First-principles data

1. InGaZnO4 (amorphous, low density, 4.75 g/cm³), O atom (bonded to 2 In and 1 Ga at 1.82 to 2.16 Å), quenched, defect-free, sample ID 2: HSE06 on r2SCAN geometries (remark: such values missed their lab check; a learned potential made the glass) C_Q(¹⁷O) 5.49 MHz